* Sc5InGaN7 (space group R3m): DFT (PBEsol) elastic tensor component C13 101.9 GPa, elastic tensor component C33 410.7 GPa, elastic tensor component C44 104.8 GPa, Poisson's ratio from the Hill-averaged bulk and shear moduli 0.253, polycrystalline longitudinal sound velocity 8.313 km/s, aggregate shear-wave velocity V_S 4.782 km/s
* tetragonal ordered Mg0.2Cd0.8Te (space group I-4m2): r2SCAN meta-GGA elastic tensor component C13 34.35 GPa, elastic tensor component C33 50.37 GPa, elastic tensor component C44 19.59 GPa, Poisson's ratio from the Hill-averaged bulk and shear moduli 0.343, polycrystalline longitudinal sound velocity 3.333 km/s, aggregate shear-wave velocity V_S 1.628 km/s
* chalcopyrite ZnSiN2: DFT (PBEsol) elastic tensor component C13 169.1 GPa, elastic tensor component C33 304.0 GPa, elastic tensor component C44 171.4 GPa, Poisson's ratio from the Hill-averaged bulk and shear moduli 0.262, polycrystalline longitudinal sound velocity 8.688 km/s, aggregate shear-wave velocity V_S 4.934 km/s
* tetragonal Al2Co5La (space group I4/mmm): DFT (PBEsol) elastic tensor component C13 121.4 GPa, elastic tensor component C33 206.5 GPa, elastic tensor component C44 66.11 GPa, maximum site-projected spin moment 1.139 Bohr magnetons, Poisson's ratio from the Hill-averaged bulk and shear moduli 0.310, polycrystalline longitudinal sound velocity 5.367 km/s